Simulation summary

crystal & system & method & remark & result \\
\hline
amorphous InGaZnO4 (cooled at 270 K/ps) & Zn atom (bonded to 4 O; 3.72 Å from the defect) at an O vacancy (charge 0; the missing O was bonded to 1 In, 1 Ga and 2 Zn; nearest metals Ga at 1.5 Å, In at 1.9 Å, Zn at 2.2 Å, Zn at 2.5 Å and In at 3.5 Å) & LAK on r2SCAN geometries & such values missed their lab check; a learned potential made the glass & C_Q(⁶⁷Zn) 25.2 MHz \\
oxidation of the Si–Ge bond in Si(OSiH$_3$)$_3$-GeH$_3$ (a cluster model of native-oxide-covered SiGe) by aqueous peracetic acid & 3 further explicit waters, etchant at 1 mol/L, multistep oxidation & ωB97M-V/SMD//B3LYP-D4 & this method missed its lab check & E$_{el}$(reactant complex) − E$_{el}$(separated reactants) -40.6 kJ/mol; ΔE$_{el}$(separated reactants → TS1, Si–O formation + H transfer) 5.1 kJ/mol; relative electronic energy of the adduct intermediate (separated reactants set to zero) -3.5 kJ/mol; electronic energy of the second transition state relative to the separated reactants (Ge-O forms, Si-Ge breaks, O-O breaks and 2 H transfers) 11.1 kJ/mol; electronic energy of the product complex relative to the isolated reactants -527.4 kJ/mol \\
amorphous In-Ga-Zn oxide (In:Ga:Zn = 3:1:2) & O atom (bonded to 1 In, 1 Ga and 2 Zn; 3.01 Å from the defect) at an O vacancy holding two H (charge 0; as two H on metals; the missing O was bonded to 2 In and 1 Ga; nearest metals Ga at 1.8 Å, In at 2.1 Å, In at 2.4 Å, Ga at 3.4 Å and Zn at 3.5 Å) & r²SCAN & not checked against measurements; a learned potential made the glass; with the core hole its sign may differ & initial-state chemical shift of the O 1s binding energy from its mean in the defect-free film 1.16 eV; initial-state ΔBE(O 1s) vs. the same atom without the defect 0.21 eV \\
4H-silicon carbide & Vac$_{Si}$-O$_{i}$ complex, 4H polytype, charge +1, spin 1/2, on the hexagonal site of Si, about Cs symmetry, nucleus: C with 4 Si at 1.88 to 1.89 Å, 2.88 Å from the atom with the most spin, mean of 2 alike & r2SCAN on HSE06 geometries & a lower, rearranged state exists; in a test radical the isotropic part was over 25% off the all-electron value & carbon-13 contact hyperfine coupling 21.6 MHz; dipolar part of the ¹³C hyperfine interaction, (A∥ − A$_{iso}$)/2 4.36 MHz \\